When Hf(OiPr)4 adsorbed on hydroxylated anatase TiO2(001), with 4.7 terminal OH per nm² (coverage 0.39 per nm², intact) is calculated with r2SCAN+rVV10 (remark: distant slab atoms move, so it may depend on the cell's size; the real surface's reconstruction is left out), the distortion energy of the surface on adsorption is 4.21 eV, the energy cost of distorting the adsorbate from its free geometry to its adsorbed geometry is 3.48 eV, the interaction energy between the deformed adsorbate and the deformed surface is -10.63 eV and the E<sub>ads</sub>,nl (nonlocal dispersion part of the adsorption energy) is -1.41 eV.

When the reaction ZrCl4* → ZrCl3* + Cl* on Si-terminated ZrSi2(021) (axes c < a < b) is calculated with optB88-vdW//rev-vdW-DF2 (remark: this method puts whole depositions too far uphill), the surface reaction energy ΔE, each adsorbate in its own cell is -0.62 eV.

We ran DFT (LDA) on wurtzite AlN with Zn on 6.25% of the cation sites and W on 2.08% of the cation sites (stress-free, one quasi-random Al44Zn3WN48 cell) and found that its static k value perpendicular to the c-axis at fixed strain is 8.59 and its static relative permittivity ε<sub>r</sub> along c at constant strain is 10.61.

We ran transition-state theory on HSE06-D3(BJ)//r2SCAN+rVV10 on the reaction OH* + benzotriazole → C6H4N3* + H2O on non-crystalline Al<sub>2</sub>O<sub>3</sub> with 7.2 surface OH groups per square nanometer (1.11 nm² cell, gas at 10 Pa) (remark: r2SCAN+rVV10 missed its lab check on sticking probabilities; a higher saddle may lie on the way; one patch of a glass that a learned potential made; other bonds change too; the slab has a lower form) and found that its common logarithm of the rate coefficient for the reverse process (per second) at 250 °C is 12.8 and its log10 of the reaction probability at 250 °C is 0.0.

When the reaction [C2H2N3]* + HfCp(NMe2)3 → NMe2* + [C2H2N3]Hf(C5H5)(NMe2)2 (HfCp(NMe2)3 = (cyclopentadienyl)tris(dimethylamido)hafnium) at a full inhibitor layer of 1,2,4-triazole (bound by triazole + NH2* → C2H2N3* + NH3; 3.4 per nm²) on amorphous Si3N4 with 4.3 NH2 and 4.3 NH per nm² (1.16 nm² cell, gas at 10 Pa) is calculated with transition-state theory on r2SCAN+rVV10 (remark: not checked against measurements; from a constrained structure, not a true saddle; its edge-sharing tetrahedra may be unusually reactive; one patch of a glass that a learned potential made; the slab has a lower form; with estimated vibrations), the log10 A (s⁻¹), reaction from the adsorbed state, 250 °C is 13.1 and the log k (base 10, k in s⁻¹) for the surface reaction from the adsorbed state at 250 °C is 2.0.

We ran hybrid DFT (HSE06) on a substitutional Li impurity at the Ga site (Li<sub>Ga</sub>) in monoclinic Ga<sub>2</sub>O<sub>3</sub> (on the Ga site with 4 O neighbours at a mean 1.84 Å, net spin 3 μB at charge +1 and 2 μB at charge 0, in a metastable form at charge 0) (remark: the spin is unsure; other motions may carry the capture; the carrier moves to other atoms on the way, and a lower barrier may exist; such barriers missed their lab check, and real ones can be far lower) and found that its Marcus barrier height for electron trapping at the defect with charge +1 is 0.92 eV.

We ran r2SCAN+rVV10 on a C atom (in C2H6N; bonded to 3 H and N; C-N 1.47 Å) of the adsorbed product of the step Hf(NMe2)4 → Hf(NMe2)3* + NMe2* on Ru(0001), with a quarter layer of O in hcp hollows (2×2) (coverage 0.99 per nm²) (remark: the product may have lower forms) and found that its minimum C–H bond length is 1.09 Å, its maximum bond distance r<sub>max</sub>(C–H) is 1.10 Å and its z coordinate relative to the highest non-hydrogen atom of the slab without adsorbate is 1.6 Å.

When rutile-type TiO<sub>2</sub> with 1 substitutional Y on the Ti sublattice and 1 interstitial H per 16-formula-unit cell (lowest arrangement found, stress-free, space group P1) is calculated with r2SCAN+rVV10 (remark: not checked against measurements; the rutile cell can't hold a distortion that may lower it), the O-projected weight of the valence band edge is 0.97, the proportion of the conduction band edge derived from titanium states is 0.95 and the proportion of the conduction band edge derived from oxygen states is 0.05.

When the reaction MeSO3H → CH3O3S* + H* (by C-H scission; MeSO3H = methanesulfonic acid) on clean (110) surface of tungsten (1.13 nm² cell, gas at 10 Pa) is calculated with transition-state theory on optB88-vdW//r2SCAN+rVV10 (remark: r2SCAN+rVV10 missed its lab check on sticking probabilities; a lower path may exist; a lower, reacted state exists; assumes that the H is carried off; with estimated vibrations), the log10 of the net rate per site in s⁻¹ at 150 °C, ignoring competing reactions is 3.7, the log10 of the net rate per site in s⁻¹ at 250 °C, ignoring competing reactions is 3.0, the log10 of the net rate per site in s⁻¹ at 350 °C, ignoring competing reactions is 2.4 and the log10 of the net rate per site in s⁻¹ at 450 °C, ignoring competing reactions is 2.0.

When I substituting for N in free-standing single-layer h-BN is calculated with hybrid DFT (HSE06) (remark: such sites, shapes and spins missed their lab check), the net magnetic moment from spin at q = 0 is 0.0 Bohr magnetons, the I–B bond length to the nearest neighbor (q = 0) is 2.23 Å, the Bader charge of the I atom in charge state 0 is -0.39 e, the net magnetic moment from spin at q = -1 is 1 Bohr magnetons, the I–B bond length to the nearest neighbor (q = -1) is 2.36 Å and the Bader charge of the I atom in charge state -1 is -0.54 e.

We ran r2SCAN+rVV10 on Al_2 supported on non-terminated Si(100) with a p(2×2) buckled-dimer structure (lowest form found, unreacted with the surface) (remark: this method missed its lab check) and found that its per-atom dissociation energy of the supported cluster into isolated adatoms is 0.65 eV, its ΔE for detaching one adatom to infinite separation on the surface is 1.30 eV, its excess energy per atom relative to the bulk metal is -0.19 eV and its E<sub>b</sub> = (E<sub>slab</sub> + n E<sub>atom</sub> − E<sub>cluster</sub>/slab)/n is 3.93 eV.

When a single gas-phase pair of neutral Ne and Cu atoms (lowest electronic state found, head-on collision, by centre-of-mass energy) is calculated with scalar-relativistic PBE0 (remark: not checked against measurements), the turning-point distance for a collision energy of 1000 eV is 0.4124 Å and the turning-point distance for a collision energy of 3000 eV is 0.2699 Å.